First-principles data

Formula, Symmetry, Case, Method, Remark, Result
NbRh, Pmma, "Ag substituting for Rh (site 1 of 2), 1 in 12", PBEsol, -, average DOS within approximately ±0.4 eV of the Fermi level 0.861 states/eV per atom
Y2Zn4GaAl3, "P-4m2, tetragonal", "Hg_Ga, 1 of 4 replaced", LDA, -, average DOS within approximately ±0.4 eV of the Fermi level 0.283 states/eV per atom
Ti5CuSb2, "C2/c, monoclinic", "Li_Cu, 1 of 4 replaced", r2SCAN+rVV10, -, average DOS within approximately ±0.4 eV of the Fermi level 1.054 states/eV per atom
rutile-type IrO2, -, -, BLYP, -, average DOS within approximately ±0.4 eV of the Fermi level 0.517 states/eV per atom
Ti5Ta5Si6, "Amm2, orthorhombic", -, r2SCAN, -, average DOS within approximately ±0.4 eV of the Fermi level 0.663 states/eV per atom
Rb2NbCl6, "Fm-3m, cubic", "Ta_Nb, 1 of 4 replaced", LDA, -, average DOS within approximately ±0.4 eV of the Fermi level 0.771 states/eV per atom
SrAgCu2Sb2, "P-3m1, trigonal", -, vdW-DF2, -, average DOS within approximately ±0.4 eV of the Fermi level 0.398 states/eV per atom
Ca2IrPd3Ga4, "C222, orthorhombic", -, r2SCAN, -, average DOS within approximately ±0.4 eV of the Fermi level 0.402 states/eV per atom
Mg3Zn8Al, "R3m, rhombohedral", -, SCAN+rVV10, doubtful, average DOS within approximately ±0.4 eV of the Fermi level 0.252 states/eV per atom
Ga3AlN2As2, "P1, triclinic", -, PBEsol, doubtful: it relaxed to a cell whose proportions differ from the given one's by over 8%, average DOS within approximately ±0.4 eV of the Fermi level 0.105 states/eV per atom
Hf4SnC2As, "P-6m2, hexagonal", "neutral V_As, 32-atom supercell", r2SCAN, "doubtful: the average over energy may be far from the value at the Fermi level itself, and can even change the other way", average DOS within approximately ±0.4 eV of the Fermi level 0.292 states/eV per atom
Ti5In2Bi, "Fmmm, orthorhombic", -, r2SCAN, -, average DOS within approximately ±0.4 eV of the Fermi level 0.878 states/eV per atom
TiAl3, C2/m, "Zr substituting for Ti, 1 in 9", r2SCAN, -, average DOS within approximately ±0.4 eV of the Fermi level 0.499 states/eV per atom
Ti5In2, "C2/m, monoclinic", "Ga_In, 1 of 8 replaced", PBEsol, -, average DOS within approximately ±0.4 eV of the Fermi level 1.134 states/eV per atom
PtAu8Ag6, "R-3, rhombohedral", -, PBEsol, -, average DOS within approximately ±0.4 eV of the Fermi level 0.281 states/eV per atom
La2Ir4Sn3Ge, "P-4m2, tetragonal", "neutral V_Sn (4-fold site), 30-atom supercell", HSE06, -, average DOS within approximately ±0.4 eV of the Fermi level 0.397 states/eV per atom
BaSrSnGe, "C2, monoclinic", -, optB86b-vdW, -, average DOS within approximately ±0.4 eV of the Fermi level 0.436 states/eV per atom
CaLa6Te8, "I4/mmm, tetragonal", -, r2SCAN, doubtful, average DOS within approximately ±0.4 eV of the Fermi level 0.449 states/eV per atom
PdAu6, "P4/mmm, tetragonal", -, r2SCAN, -, average DOS within approximately ±0.4 eV of the Fermi level 0.260 states/eV per atom
Zr4ZnO2, "P2_1/m, monoclinic", -, r2SCAN+SOC, -, average DOS within approximately ±0.4 eV of the Fermi level 0.465 states/eV per atom
1T-NbS2, -, "C_S, 2.78% C substitution", HSE06, "doubtful: the cells may differ in a second way, such as a distortion that only some of them made, so their differences needn't come from the stated change", average DOS within approximately ±0.4 eV of the Fermi level 0.351 states/eV per atom
TiCu3O4, "Cm, monoclinic", -, MS-PBEl, -, average DOS within approximately ±0.4 eV of the Fermi level 0.476 states/eV per atom
AgCu4F8, "C2/m, monoclinic", -, PBEsol, "doubtful: the average over energy may be far from the value at the Fermi level itself, and can even change the other way", average DOS within approximately ±0.4 eV of the Fermi level 0.378 states/eV per atom; spin polarization ratio near the Fermi energy -98.29 %
Zr3IrRhNiAl3, "P3, trigonal", "neutral Al_Zr, 27-atom supercell", r2SCAN, -, average DOS within approximately ±0.4 eV of the Fermi level 0.510 states/eV per atom
Y3Rh8Ga, "Cm, monoclinic", -, HSE06, -, average DOS within approximately ±0.4 eV of the Fermi level 0.657 states/eV per atom
MgRh4ZnGa2, "P4/mmm, tetragonal", "neutral V_Ga (site 2 of 2), 32-atom supercell", r2SCAN+SOC, -, average DOS within approximately ±0.4 eV of the Fermi level 0.440 states/eV per atom
B7N5P2, R3m, "Si substituting for B (site 5 of 7), 3.57% Si", r2SCAN, -, average DOS within approximately ±0.4 eV of the Fermi level 0.087 states/eV per atom
TaNbN, "P-3m1, trigonal", -, LDA, -, average DOS within approximately ±0.4 eV of the Fermi level 0.435 states/eV per atom
Hf2S3, "R-3, rhombohedral", "neutral V_S, 30-atom supercell", r2SCAN, -, average DOS within approximately ±0.4 eV of the Fermi level 0.390 states/eV per atom
Co3Te4, "R-3m, rhombohedral", "neutral V_Co (next to 6 Te), 28-atom supercell", r2SCAN+rVV10, -, average DOS within approximately ±0.4 eV of the Fermi level 0.658 states/eV per atom; spin polarization ratio near the Fermi energy -22.00 %; net spin magnetic moment per cell 9.991 μB; largest atomic spin magnetic moment 1.474 μB
rock-salt TiN, Fm-3m, "Sc substituting for Ti, 12.5% Sc", HSEsol, -, average DOS within approximately ±0.4 eV of the Fermi level 0.325 states/eV per atom
HfRuRhIn, "F-43m, cubic", "Al_In, 1 of 8 replaced", optPBE-vdW, -, average DOS within approximately ±0.4 eV of the Fermi level 0.194 states/eV per atom